cesium nitrate (CsNO3) in R3m by HSE06 => electron effective mass 2.13 m₀
Hf2PbSiO8 in Cmm2 by PBEsol => electron effective mass 0.37 m₀